First-principles data

crystal, space group, system, method, remark, result
ordered GaAs0.25Sb0.75, #160, -, PBEsol, doubtful, density of electronic states g(E) within roughly 0.2 eV on either side of the Fermi level 0.032 states/eV per atom
molybdenum rhenium selenide (MoReSe4), #187, using the MoReS4 cell parameters, r2SCAN+rVV10, -, density of electronic states g(E) within roughly 0.2 eV on either side of the Fermi level 0.473 states/eV per atom
GePb3C3Sn, #25, "[100] axis strained by -2.25%, remaining dimensions unchanged", PBEsol, -, density of electronic states g(E) within roughly 0.2 eV on either side of the Fermi level 0.197 states/eV per atom
Ru3Pd2Ge2Si3, #65, at 1.5 GPa, WC, -, density of electronic states g(E) within roughly 0.2 eV on either side of the Fermi level 0.318 states/eV per atom
Ga2AsSb, R3m, +3% uniaxial strain along [0001], PBEsol, -, density of electronic states g(E) within roughly 0.2 eV on either side of the Fermi level 0.043 states/eV per atom; energy relative to the unstrained structure 7.579 meV/atom; uniaxial stress σ (positive in tension) 3.125 GPa
zinc arsenide (Zn3As2), #224, at 4 GPa, r2SCAN, doubtful, density of electronic states g(E) within roughly 0.2 eV on either side of the Fermi level 0.117 states/eV per atom
Mo2O3S3, C2/m, at 7.5 GPa, TPSS, -, density of electronic states g(E) within roughly 0.2 eV on either side of the Fermi level 0.311 states/eV per atom
titanium molybdenum nitride (Ti2MoN3), #139, at 16 GPa, LAK, -, density of electronic states g(E) within roughly 0.2 eV on either side of the Fermi level 0.481 states/eV per atom
niobium carbide (NbC), #187, -, LDA, -, density of electronic states g(E) within roughly 0.2 eV on either side of the Fermi level 0.833 states/eV per atom; Fermi-surface average of vF 3.617 10⁵ m/s
Ti2AlC MAX phase, P63/mmc, at 3 GPa, LDA (VWN), -, density of electronic states g(E) within roughly 0.2 eV on either side of the Fermi level 0.350 states/eV per atom
MgAuSn intermetallic, #216, using the MgCuSn cell parameters, SCAN, -, density of electronic states g(E) within roughly 0.2 eV on either side of the Fermi level 0.302 states/eV per atom; Fermi-surface average of vF 11.04 10⁵ m/s
4H-Ag, #194, +1.2% (0001) biaxial strain, LDA, -, density of electronic states g(E) within roughly 0.2 eV on either side of the Fermi level 0.274 states/eV per atom; Fermi-surface average of vF 13.46 10⁵ m/s
zirconium platinum silicide (ZrPtSi2), #31, "under biaxial strain of +2.4% in the (010) plane, other dimensions fixed", PBE, -, density of electronic states g(E) within roughly 0.2 eV on either side of the Fermi level 0.325 states/eV per atom; energy relative to the unstrained structure 19.19 meV/atom; average of the two in-plane principal stresses (tension taken as positive) 7.523 GPa
tantalum tungsten telluride (TaWTe4), #187, -, LDA, -, density of electronic states g(E) within roughly 0.2 eV on either side of the Fermi level 0.547 states/eV per atom
layered perovskite Sr2MoO4, #139, at 4 GPa, PBEsol, -, density of electronic states g(E) within roughly 0.2 eV on either side of the Fermi level 0.340 states/eV per atom
IrCo3 intermetallic, #187, +2% (0001) biaxial strain, LDA, -, density of electronic states g(E) within roughly 0.2 eV on either side of the Fermi level 1.396 states/eV per atom; Fermi-surface average of vF 2.503 10⁵ m/s; spin polarization P close to the Fermi level 7.01 %; largest local spin magnetic moment μ_spin 1.617 Bohr magnetons